Calculated properties

When the (11-20) face of trigonal InGa₂AsSb₂ (P3m1) (6.6 Å film) is calculated with PBE, the γ_surf is 0.38 J m⁻².